crystal & case & method & remark & result \\
\hline
aqueous cleavage of the Si-N bond of Si(OSiH3)2(NH2)-NHSiH3 (a cluster model of silicon oxynitride) by HO2⁻ (keeping its O-O bond) & 3 extra explicit H2O, [etchant] = 1 M, associative pathway & ωB97M-V/SMD//B3LYP-D4 & this method missed its lab check; the change with temperature is unreliable; probably overstates the barrier, as another protonated group would leave first; ωB97M-V's Si-N barriers are far below those from measured etch rates & Gibbs energy barrier at 80 °C (largest rise from the reactants or any minimum reached first, even off the path) 49.3 kJ/mol; log10 of the Eyring rate per bond in s⁻¹ (80 °C, 1 mol/L of etchant) 5.6 \\
Si–N bond scission by N(CH3)4⁺/OH⁻ in water for the Si(NH2)2F-N(SiH3)2 cluster model of silicon nitride & extra explicit H2O: 3, etchant: 1 mol/L, preassociated, mechanism: associative & ωB97M-V/SMD//B3LYP-D4 & this method missed its lab check; the change with temperature is unreliable; ωB97M-V's Si-N barriers are far below those from measured etch rates & Gibbs energy barrier at 80 °C (largest rise from the reactants or any minimum reached first) 53.5 kJ/mol; log10 of the Eyring rate per bond in s⁻¹ (80 °C, 1 mol/L of preassociated etchant) 5.0 \\
the aqueous cleavage of the Ge-Si bond of Ge(SiH3)(OH)F-SiH3 (a cluster model of SiGe) by HF2⁻ & 3 further explicit waters, etchant at 1 mol/L, associative path & ωB97M-V/SMD//B3LYP-D4 & this method missed its lab check; the change with temperature is unreliable; ωB97M-V's barriers for Ge and SiGe are far above those from measured etch rates & Gibbs energy barrier at 80 °C (largest rise from the reactants or any minimum reached first) 153.5 kJ/mol; log10 of the Eyring rate per bond in s⁻¹ (80 °C, 1 mol/L of etchant) -9.8 \\
aqueous Ge-Si scission with F⁻ as the etching species (GeH2(SiH3)-SiH3 cluster for SiGe) & 1 extra explicit H2O, 1 M etchant, direct path, no adduct & ωB97M-V/SMD//B3LYP-D4 & this method missed its lab check; the change with temperature is unreliable; with so few waters the barrier may be far off; ωB97M-V's barriers for Ge and SiGe are far above those from measured etch rates & Gibbs energy barrier at 80 °C (largest rise from the reactants or any minimum reached first) 141.3 kJ/mol; log10 of the Eyring rate per bond in s⁻¹ (80 °C, 1 mol/L of etchant) -8.0 \\
Si-O bond breaking by acid hydrolysis (H3O⁺, aqueous) in the Si(OH)F2-OSiH3 cluster model of SiO2 & A-type (associative) path, +1 explicit H2O, 1 M etchant & ωB97M-V/SMD//B3LYP-D4 & this method missed its lab check; the change with temperature is unreliable; with so few waters the barrier may be far off & Gibbs energy barrier at 80 °C (largest rise from the reactants or any minimum reached first) 111.5 kJ/mol; log10 of the Eyring rate per bond in s⁻¹ (80 °C, 1 mol/L of etchant) -3.6; Gibbs energy barrier at 160 °C (largest rise from the reactants or any minimum reached first) 124.9 kJ/mol; log10 of the Eyring rate per bond in s⁻¹ (160 °C, 1 mol/L of etchant) -2.1 \\
Si-H bond of Si(SiH3)2F-H, a model cluster for silicon, oxidized by aqueous H2O2 in the presence of F⁻ & stepwise oxidation mechanism, with 3 additional explicit waters, etchant as a preformed complex at 1 M & ωB97M-V/SMD//B3LYP-D4 & this method missed its lab check; the change with temperature is unreliable & Gibbs energy barrier at 80 °C (largest rise from the reactants or any minimum reached first, even off the path) 89.2 kJ/mol; log10 of the Eyring rate per bond in s⁻¹ (80 °C, 1 mol/L of preassociated etchant) -0.3 \\
aqueous cleavage of the Si-N bond of the silicon oxynitride cluster model Si(OSiH3)3-NHSiH3 by HF2⁻ with NH4⁺ & extra explicit H2O: 3, etchant: 1 mol/L, preassociated, mechanism: associative & ωB97M-V/SMD//B3LYP-D4 & this method missed its lab check; the change with temperature is unreliable; ωB97M-V's Si-N barriers are far below those from measured etch rates & Gibbs energy barrier at 80 °C (largest rise from the reactants or any minimum reached first) 64.8 kJ/mol; log10 of the Eyring rate per bond in s⁻¹ (80 °C, 1 mol/L of preassociated etchant) 3.3 \\
cleavage of the Al–N bond by HCl in water for the Al(OH)F(H2O)-NHAl(OH)2(H2O) cluster model of AlN & via initial addition of the incoming ligand to the metal, 1 M etchant as a preformed complex, 3 added explicit waters & ωB97M-V/SMD//B3LYP-D4 & this method missed its lab check; the change with temperature is unreliable; the metal has fewer neighbors than in many solids, so may react far more easily than its film; the metal may hold too few waters; ωB97M-V's barriers on metals are below measured ones; forms with a further bridge, which can be much lower, were left out & Gibbs energy barrier at 80 °C (largest rise from the reactants or any minimum reached first) 87.9 kJ/mol; log10 of the Eyring rate per bond in s⁻¹ (80 °C, 1 mol/L of preassociated etchant) -0.1 \\
water attack on the SiN_x model cluster SiF3-NHSiH3 in the aqueous phase with rupture of the Si–N bond & associative pathway in pure water, 4 extra explicit H2O & ωB97M-V/SMD//B3LYP-D4 & this method missed its lab check; the change with temperature is unreliable; rough, as its top isn't a saddle; ωB97M-V's Si-N barriers are far below those from measured etch rates & Gibbs energy barrier at 80 °C (largest rise from the reactants or any minimum reached first) 32.6 kJ/mol; log10 of the Eyring rate per bond in s⁻¹ (80 °C, in pure water) 8.0; Gibbs energy barrier at 160 °C (largest rise from the reactants or any minimum reached first) 46.5 kJ/mol; log10 of the Eyring rate per bond in s⁻¹ (160 °C, in pure water) 7.4 \\
the aqueous cleavage of the Sc-O bond of Sc(OH)2(H2O)-OSc(OH)2(H2O) (a cluster model of Sc2O3) by water & 3 further explicit waters, in pure water, hydrolysis & ωB97M-V/SMD//B3LYP-D4 & this method missed its lab check; the change with temperature is unreliable; the metal has fewer neighbors than in many solids, so may react far more easily than its film; the metal may hold too few waters; ωB97M-V's barriers on metals are below measured ones; forms with a further bridge, which can be much lower, were left out & Gibbs energy barrier at 80 °C (largest rise from the reactants or any minimum reached first) 40.0 kJ/mol; log10 of the Eyring rate per bond in s⁻¹ (80 °C, in pure water) 7.0; Gibbs energy barrier at 160 °C (largest rise from the reactants or any minimum reached first) 42.3 kJ/mol; log10 of the Eyring rate per bond in s⁻¹ (160 °C, in pure water) 7.8 \\
the aqueous oxidation of the Si-H bond of SiH2(NH2)-H (a cluster model of hydrogen-rich nitride or polysilazane) by peracetic acid & 3 further explicit waters, etchant at 1 mol/L, multistep oxidation & ωB97M-V/SMD//B3LYP-D4 & this method missed its lab check; the change with temperature is unreliable; probably overstates the barrier, as another protonated group would leave first & Gibbs energy barrier at 80 °C (largest rise from the reactants or any minimum reached first) 69.1 kJ/mol; log10 of the Eyring rate per bond in s⁻¹ (80 °C, 1 mol/L of etchant) 2.6 \\
the aqueous oxidation of the Si-Si bond of Si(OH)3-SiH(SiH3)2 (a cluster model of silicon) by HO2⁻ & 3 further explicit waters, etchant at 1 mol/L, multistep oxidation & ωB97M-V/SMD//B3LYP-D4 & this method missed its lab check; the change with temperature is unreliable & Gibbs energy barrier at 80 °C (largest rise from the reactants or any minimum reached first) 36.6 kJ/mol; log10 of the Eyring rate per bond in s⁻¹ (80 °C, 1 mol/L of etchant) 7.5 \\
the aqueous cleavage of the Si-O bond of Si((CH2)3NH2)(OH)2-OSiH3 (a cluster model of a low-k film or a silane's monolayer) by acid hydrolysis with H3O⁺ & 3 further explicit waters, etchant at 1 mol/L, associative path & ωB97M-V/SMD//B3LYP-D4 & this method missed its lab check; the change with temperature is unreliable & Gibbs energy barrier at 80 °C (largest rise from the reactants or any minimum reached first) 90.7 kJ/mol; log10 of the Eyring rate per bond in s⁻¹ (80 °C, 1 mol/L of etchant) -0.6; Gibbs energy barrier at 160 °C (largest rise from the reactants or any minimum reached first) 93.1 kJ/mol; log10 of the Eyring rate per bond in s⁻¹ (160 °C, 1 mol/L of etchant) 1.7 \\
Si–Sb bond cleavage in SiH2(OH)–SbH2 (cluster model of Sb-doped Si) by aqueous NH2O⁻ & 3 extra explicit H2O, [etchant] = 1 M, associative pathway & ωB97M-V/SMD//B3LYP-D4 & this method missed its lab check; the change with temperature is unreliable & Gibbs energy barrier at 80 °C (largest rise from the reactants or any minimum reached first) 37.2 kJ/mol; log10 of the Eyring rate per bond in s⁻¹ (80 °C, 1 mol/L of etchant) 7.4 \\
aqueous-phase hydrolysis of the Si-Ge linkage by water in the Si(GeH3)(OH)2-GeH3 cluster representing SiGe & 1 extra explicit H2O, pure water with no added etchant, direct, adduct-free & ωB97M-V/SMD//B3LYP-D4 & this method missed its lab check; the change with temperature is unreliable; ωB97M-V's barriers for Ge and SiGe are far above those from measured etch rates & Gibbs energy barrier at 80 °C (largest rise from the reactants or any minimum reached first) 95.2 kJ/mol; log10 of the Eyring rate per bond in s⁻¹ (80 °C, in pure water) -1.2; Gibbs energy barrier at 160 °C (largest rise from the reactants or any minimum reached first) 106.4 kJ/mol; log10 of the Eyring rate per bond in s⁻¹ (160 °C, in pure water) 0.1 \\
oxidation of the Si–H bond in the silicon cluster model Si(SiH3)F2–H by aqueous H2SO5 & stepwise oxidation mechanism, with 3 additional explicit waters, etchant as a preformed complex at 1 M & ωB97M-V/SMD//B3LYP-D4 & this method missed its lab check; the change with temperature is unreliable & Gibbs energy barrier at 80 °C (largest rise from the reactants or any minimum reached first) 107.7 kJ/mol; log10 of the Eyring rate per bond in s⁻¹ (80 °C, 1 mol/L of preassociated etchant) -3.1; Gibbs energy barrier at 130 °C (largest rise from the reactants or any minimum reached first) 117.4 kJ/mol; log10 of the Eyring rate per bond in s⁻¹ (130 °C, 1 mol/L of preassociated etchant) -2.3 \\
Nb-O bond breaking by acid hydrolysis (H3O⁺, aqueous) in the NbO(OH)2-ONbO(OH)2 cluster model of Nb2O5 & hydrolytic pathway, 1 M etchant, 3 added explicit waters & ωB97M-V/SMD//B3LYP-D4 & this method missed its lab check; the change with temperature is unreliable; the metal has fewer neighbors than in many solids, so may react far more easily than its film; the metal may hold too few waters; ωB97M-V's barriers on metals are below measured ones; forms with a further bridge, which can be much lower, were left out & Gibbs energy barrier at 80 °C (largest rise from the reactants or any minimum reached first) 30.2 kJ/mol; log10 of the Eyring rate per bond in s⁻¹ (80 °C, 1 mol/L of etchant) 8.4; Gibbs energy barrier at 160 °C (largest rise from the reactants or any minimum reached first) 30.9 kJ/mol; log10 of the Eyring rate per bond in s⁻¹ (160 °C, 1 mol/L of etchant) 9.2 \\
the aqueous cleavage of the Si-N bond of Si(NHSiH3)2(NH2)-NH2 (a cluster model of silicon nitride) by H3PO4 & 3 further explicit waters, etchant at 1 mol/L, associative path & ωB97M-V/SMD//B3LYP-D4 & this method missed its lab check; the change with temperature is unreliable; rough, as its top isn't a saddle; ωB97M-V's Si-N barriers are far below those from measured etch rates & Gibbs energy barrier at 80 °C (largest rise from the reactants or any minimum reached first) 24.9 kJ/mol; log10 of the Eyring rate per bond in s⁻¹ (80 °C, 1 mol/L of etchant) 9.2; log10 of the Eyring rate per bond in s⁻¹ (160 °C, 1 mol/L of etchant) 7.8 \\
neutral hydrolysis in water of the Si–C linkage in SiF3–CH2NH2 (cluster model of a low-k film as made or after plasma exposure) & associative pathway in pure water, 3 extra explicit H2O & ωB97M-V/SMD//B3LYP-D4 & this method missed its lab check; the change with temperature is unreliable & Gibbs energy barrier at 80 °C (largest rise from the reactants or any minimum reached first) 135.2 kJ/mol; log10 of the Eyring rate per bond in s⁻¹ (80 °C, in pure water) -7.1; Gibbs energy barrier at 160 °C (largest rise from the reactants or any minimum reached first) 136.8 kJ/mol; log10 of the Eyring rate per bond in s⁻¹ (160 °C, in pure water) -3.5 \\
breaking of the Hf-O bond in a cluster model of HfO2, HfF3-OHf(OH)3, on reaction with OH⁻ in the aqueous phase & hydrolytic pathway, 1 M etchant, 3 added explicit waters & ωB97M-V/SMD//B3LYP-D4 & this method missed its lab check; the change with temperature is unreliable; the metal has fewer neighbors than in many solids, so may react far more easily than its film; the metal may hold too few waters; ωB97M-V's barriers on metals are below measured ones; forms with a further bridge, which can be much lower, were left out & Gibbs energy barrier at 80 °C (largest rise from the reactants or any minimum reached first) 66.6 kJ/mol; log10 of the Eyring rate per bond in s⁻¹ (80 °C, 1 mol/L of etchant) 3.0 \\
cleavage of the Ga–N bond by HF in water for the Ga(NH2)2(NH3)-NHGa(NH2)2(NH3) cluster model of GaN & 3 extra explicit H2O, [etchant] = 1 M, incoming ligand coordinates to the metal first & ωB97M-V/SMD//B3LYP-D4 & this method missed its lab check; the change with temperature is unreliable; the metal has fewer neighbors than in many solids, so may react far more easily than its film; the metal may hold too few waters; ωB97M-V's barriers on metals are below measured ones; forms with a further bridge, which can be much lower, were left out & Gibbs energy barrier at 80 °C (largest rise from the reactants or any minimum reached first) 58.4 kJ/mol; log10 of the Eyring rate per bond in s⁻¹ (80 °C, 1 mol/L of etchant) 4.2 \\
the aqueous cleavage of the Si-N bond of Si(NH2)2(OH)-NHSiH3 (a cluster model of silicon nitride) by HF & 1 further explicit water, etchant at 1 mol/L, associative path & ωB97M-V/SMD//B3LYP-D4 & this method missed its lab check; the change with temperature is unreliable; probably overstates the barrier, as another protonated group would leave first; ωB97M-V's Si-N barriers are far below those from measured etch rates & Gibbs energy barrier at 80 °C (largest rise from the reactants or any minimum reached first) 78.2 kJ/mol; log10 of the Eyring rate per bond in s⁻¹ (80 °C, 1 mol/L of etchant) 1.3 \\
Si–O bond-breaking reaction of water with Si(OSiH3)3-OH (a cluster mimicking SiO2) promoted by H2PO4⁻(aq) & 3 extra explicit H2O, [etchant] = 1 M, associative pathway & ωB97M-V/SMD//B3LYP-D4 & this method missed its lab check; the change with temperature is unreliable & Gibbs energy barrier at 80 °C (largest rise from the reactants or any minimum reached first) 68.6 kJ/mol; log10 of the Eyring rate per bond in s⁻¹ (80 °C, 1 mol/L of etchant) 2.7; Gibbs energy barrier at 160 °C (largest rise from the reactants or any minimum reached first) 86.7 kJ/mol; log10 of the Eyring rate per bond in s⁻¹ (160 °C, 1 mol/L of etchant) 2.5 \\
Ti–O bond cleavage in Ti(OH)3-OTi(OH)3 (TiO2 cluster model) by HF2⁻ and NH4⁺ in aqueous solution & via initial addition of the incoming ligand to the metal, 1 M etchant as a preformed complex, 3 added explicit waters & ωB97M-V/SMD//B3LYP-D4 & this method missed its lab check; the change with temperature is unreliable; B3LYP-D4 and ωB97M-V disagree, so the saddle may be misplaced; the metal has fewer neighbors than in many solids, so may react far more easily than its film; the metal may hold too few waters; ωB97M-V's barriers on metals are below measured ones; forms with a further bridge, which can be much lower, were left out & Gibbs energy barrier at 80 °C (largest rise from the reactants or any minimum reached first) 60.3 kJ/mol; log10 of the Eyring rate per bond in s⁻¹ (80 °C, 1 mol/L of preassociated etchant) 3.9 \\
cleavage of the Si–N bond of the silicon nitride cluster model SiF3-NHSiF3 by HF in aqueous solution & 3 extra explicit H2O, [etchant] = 1 M, associative pathway & ωB97M-V/SMD//B3LYP-D4 & this method missed its lab check; the change with temperature is unreliable; ωB97M-V's Si-N barriers are far below those from measured etch rates & Gibbs energy barrier at 80 °C (largest rise from the reactants or any minimum reached first) 33.8 kJ/mol; log10 of the Eyring rate per bond in s⁻¹ (80 °C, 1 mol/L of etchant) 7.9 \\
aqueous oxidation of the Si-Ge bond of Si(OH)2-Ge on an edge of a ten-atom cage cut from silicon and capped with H, as on a (100) face, with Si elsewhere (a cluster model of SiGe) by HO2⁻ & with 3 extra water molecules treated explicitly, 1 mol L⁻¹ etchant, oxidation via a multistep mechanism & ωB97M-V/SMD//B3LYP-D4 & this method missed its lab check; the change with temperature is unreliable; ωB97M-V's barriers for Ge and SiGe are far above those from measured etch rates & Gibbs energy barrier at 80 °C (largest rise from the reactants or any minimum reached first) 40.8 kJ/mol; log10 of the Eyring rate per bond in s⁻¹ (80 °C, 1 mol/L of etchant) 6.8 \\
aqueous reaction Si(OH)2F-OH + H2PO4⁻ (Si–O bond scission) & 3 extra explicit H2O, [etchant] = 1 M, associative pathway & ωB97M-V/SMD//B3LYP-D4 & this method missed its lab check; the change with temperature is unreliable & Gibbs energy barrier at 80 °C (largest rise from the reactants or any minimum reached first) 41.3 kJ/mol; log10 of the Eyring rate per bond in s⁻¹ (80 °C, 1 mol/L of etchant) 6.8; Gibbs energy barrier at 160 °C (largest rise from the reactants or any minimum reached first) 57.1 kJ/mol; log10 of the Eyring rate per bond in s⁻¹ (160 °C, 1 mol/L of etchant) 6.1 \\
cleavage of the Si–N bond of the silicon nitride cluster model Si(OH)3-NHSi(NH2)3 by H3PO4 in aqueous solution & 3 extra explicit H2O, [etchant] = 1 M, associative pathway & ωB97M-V/SMD//B3LYP-D4 & this method missed its lab check; the change with temperature is unreliable; ωB97M-V's Si-N barriers are far below those from measured etch rates & Gibbs energy barrier at 80 °C (largest rise from the reactants or any minimum reached first) 51.0 kJ/mol; log10 of the Eyring rate per bond in s⁻¹ (80 °C, 1 mol/L of etchant) 5.3; Gibbs energy barrier at 160 °C (largest rise from the reactants or any minimum reached first) 62.1 kJ/mol; log10 of the Eyring rate per bond in s⁻¹ (160 °C, 1 mol/L of etchant) 5.5 \\
the aqueous cleavage of the Ga-N bond of Ga(OH)2(H2O)-NHGa(OH)2(H2O) (a cluster model of GaN) by HF with H3O⁺ & 3 further explicit waters, etchant at 1 mol/L, its parts already together, a path on which the metal first binds the new group & ωB97M-V/SMD//B3LYP-D4 & this method missed its lab check; the change with temperature is unreliable; rough, as its top isn't a saddle; the metal has fewer neighbors than in many solids, so may react far more easily than its film; the metal may hold too few waters; ωB97M-V's barriers on metals are below measured ones; forms with a further bridge, which can be much lower, were left out & Gibbs energy barrier at 80 °C (largest rise from the reactants or any minimum reached first) 66.9 kJ/mol; log10 of the Eyring rate per bond in s⁻¹ (80 °C, 1 mol/L of preassociated etchant) 3.0 \\
aqueous-phase rupture of the Si–O linkage in Si(OH)3-OGe(OH)3, a cluster mimicking the oxide on SiGe, by the H2PO4⁻ anion & 3 extra explicit H2O, [etchant] = 1 M, associative pathway & ωB97M-V/SMD//B3LYP-D4 & this method missed its lab check; the change with temperature is unreliable & Gibbs energy barrier at 80 °C (largest rise from the reactants or any minimum reached first) 65.4 kJ/mol; log10 of the Eyring rate per bond in s⁻¹ (80 °C, 1 mol/L of etchant) 3.2; Gibbs energy barrier at 160 °C (largest rise from the reactants or any minimum reached first) 84.8 kJ/mol; log10 of the Eyring rate per bond in s⁻¹ (160 °C, 1 mol/L of etchant) 2.7 \\
aqueous oxidation of the Si-Si bond of Si(OH)-Si at a corner of a ten-atom cage cut from silicon and capped with H, as on a (111) face (a cluster model of silicon) by H2O2 with F⁻ & stepwise oxidation mechanism, with 3 additional explicit waters, etchant as a preformed complex at 1 M & ωB97M-V/SMD//B3LYP-D4 & this method missed its lab check; the change with temperature is unreliable & Gibbs energy barrier at 80 °C (largest rise from the reactants or any minimum reached first) 84.3 kJ/mol; log10 of the Eyring rate per bond in s⁻¹ (80 °C, 1 mol/L of preassociated etchant) 0.4 \\
cleavage of the Si–N bond of the silicon nitride cluster model Si(NH2)3-NH2 by H3PO4 in aqueous solution & no further explicit waters, etchant at 1 mol/L, associative path & ωB97M-V/SMD//B3LYP-D4 & this method missed its lab check; the change with temperature is unreliable; ωB97M-V's Si-N barriers are far below those from measured etch rates & Gibbs energy barrier at 80 °C (largest rise from the reactants or any minimum reached first) 31.1 kJ/mol; log10 of the Eyring rate per bond in s⁻¹ (80 °C, 1 mol/L of etchant) 8.3; Gibbs energy barrier at 160 °C (largest rise from the reactants or any minimum reached first) 28.0 kJ/mol; log10 of the Eyring rate per bond in s⁻¹ (160 °C, 1 mol/L of etchant) 9.6 \\